Computed values

Q: What does r²SCAN give for Ag$_{3}$F$_{4}$(10$\bar{1}$0) (space group P6$_{3}$/m, #176) (Ag-terminated, with F beneath)?
A: The surface energy σ is 0.42 J/m^2.

Q: What does r²SCAN give for a dilute Cu solute in RuB2 (space group Pmmn) (remark: it replaces Ru)?
A: The enthalpy of dissolution per solute atom at saturation is 1.85 eV and the solute-induced volume change is -1.5 Å³ per solute atom.

Q: What does r2SCAN+rVV10 give for BiInTe$_{2}$(10$\bar{1}$1) (space group R3m, #160) (terminated by half a layer of Bi, with Te beneath and, on the other side, terminated by half a layer of Bi, with In beneath)?
A: The average surface energy is 0.44 J/m^2 and the mean surface stress (f$_{xx}$ + f$_{yy}$)/2 (tension positive) is 0.4 N/m.

Task: estimate the r2SCAN with HSE06 band edges result for Zr on Ta's site in B-Ta2O5 (space group C2/c).
Answer: PL band width W(300 K) for electron capture by the 0 state 0.68 eV